Simulation summary

* SnGeO (R-3m): r2SCAN+rVV10 density 5.15 g/cm³, energy above competing phases 359 meV/atom, cohesive energy 4.08 eV/atom, states at Fermi level 0.02 per eV per atom
* Ba5C2F2 (Cm): r2SCAN density 4.00 g/cm³, cohesive energy 4.44 eV/atom, states at Fermi level 0.16 per eV per atom
* Li2HfO3 (lithium metahafnate) (C2/c): r2SCAN density 6.69 g/cm³, energy above competing phases -23 meV/atom, cohesive energy 6.01 eV/atom; vs measured: Li2HfO3 (Cc): density = 6.54 g/cm³ (directly measured, not X-ray density)
* MgGaAt5 (P-1): r2SCAN+rVV10 density 6.30 g/cm³, energy above competing phases 41 meV/atom
* PrZn3 (Pnma): r2SCAN density 7.14 g/cm³, energy above competing phases 15 meV/atom, states at Fermi level 0.62 per eV per atom
* ScW4B (Cmcm): r2SCAN density 14.77 g/cm³, energy above competing phases 141 meV/atom, cohesive energy 7.10 eV/atom, states at Fermi level 0.41 per eV per atom
* CoSiTe3 (R-3), no spin: r2SCAN+rVV10 density 6.15 g/cm³, cohesive energy 3.58 eV/atom
* YFeAsO6 (P-1): r2SCAN+U+rVV10 density 4.98 g/cm³, energy above competing phases 70 meV/atom
* MgGa2TiO6 (P2/c): r2SCAN+rVV10 density 4.94 g/cm³, energy above competing phases 15 meV/atom, cohesive energy 5.70 eV/atom
* RbNaCoMnSe3 (P2_12_12_1): r2SCAN density 4.17 g/cm³, energy above competing phases 36 meV/atom, cohesive energy 3.44 eV/atom
* CuWO3 (P-62m): r2SCAN density 7.98 g/cm³, energy above competing phases 261 meV/atom, cohesive energy 5.67 eV/atom, states at Fermi level 0.20 per eV per atom
* CrNb9O7 (P4/mmm): r2SCANh density 7.57 g/cm³, energy above competing phases 43 meV/atom